DFT results

formula, space group, system, functional, result
AlRhO3, "R-3, #148", -, r²SCAN, formation energy from the elements -2.02 eV/atom
Cd15PbGe8Si8P32, "P-4, #81", -, HSE06, calculated band gap Eg 1.01 eV
Zr6SiBr12, "R-3, #148", (01-12) surface plane, r2SCAN+rVV10, surface energy γ 0.26 J m⁻²
Rb2Ir2PtGe3, "P-42m, #111", -, r²SCAN, net magnetic moment μ 0.00 μB/atom
Rh2Ti3Cl18, I4122, -, r2SCAN+U, volumetric mass density 2.78 g/cc; decomposition energy ΔEd (compound minus competing phases) 39 meV/atom
Cu13Ta6Nb6O36, "C2/m, #12", compare: mixture, RPBE, volume V from the Hammer–Hansen–Nørskov functional (RPBE) 14.81 Å^3/atom; ΔEf (RPBE) -1.857 eV/atom; maximum local magnetic moment (RPBE) 0.07 μ_B
Cs2TeO4, "Pnma, #62", (102) surface plane, r2SCAN+rVV10, surface energy γ 0.32 J m⁻²
TlTiTaO6, P21/c, (10-1) surface, r2SCAN+U, valence band maximum below the vacuum level 7.07 eV
Nb2N3, Pnma, (101) surface, LDA, work function 5.43 eV
SrPbGaTaO6, "R3, #146", -, r²SCAN, net magnetic moment μ 0.00 μB/atom
Cr3Nb9S16, "C2/m, #12", -, r²SCAN, average volume per atom 17.5 Å^3/atom
La3InO6, "Cmc21, #36", -, r2SCAN+rVV10, calculated direct gap Eg^dir 3.35 eV